MACE-MPA-0 (machine-learned potential) run on NbRu5 (space group Cmmm) finished: VRH shear modulus G = 133.1 GPa, VRH Young's modulus = 342.9 GPa, VRH Poisson's ratio = 0.288, speed of sound (longitudinal, polycrystalline) = 6.313 km s⁻¹, S-wave velocity of the polycrystalline material = 3.446 km s⁻¹, θD from the mean sound velocity = 466.3 K
PET-OMAD-S (machine-learned potential) run on Cs4I3F (space group No. 221) finished: VRH shear modulus G = 5.16 GPa, VRH Young's modulus = 13.41 GPa, highest phonon frequency at q = 0 for the cell used in the calculation = 79.87 1/cm, VRH Poisson's ratio = 0.299, speed of sound (longitudinal, polycrystalline) = 2.179 km s⁻¹, S-wave velocity of the polycrystalline material = 1.166 km s⁻¹